Computed values

DFT (LDA) gives Li2 P1 Pb1 Sb1 (P4mm) (on the lattice of Li2PbPAs) (remark: doubtful) a density of states within about 0.2 eV of the Fermi energy of 0.383 states/eV per atom.
PW91 predicts that Ni1 Pt1 Ru1 Si6 (P3m1) has a density of states within about 0.2 eV of the Fermi energy of 0.274 states/eV per atom.
DFT-PBEsol gives Sn2Si3C4Ge (P3m1) (-1.5% biaxial strain in the (0001) plane) a density of states within about 0.2 eV of the Fermi energy of 0.149 states/eV per atom.
DFT-PBEsol predicts that fcc Pd (+2% biaxial strain in the (001) plane) has a density of states within about 0.2 eV of the Fermi energy of 2.090 states/eV per atom, an average Fermi velocity of 2.999 10⁵ m/s, an energy difference ΔE with respect to the unstrained lattice of 4.659 meV atom⁻¹ and a mean in-plane stress σ_∥ (positive = tensile) of 2.343 GPa.